First-principles data

[r2SCAN+rVV10] triclinic C28H28N2O4 (P-1): mean electron effective mass = 8.20 m_e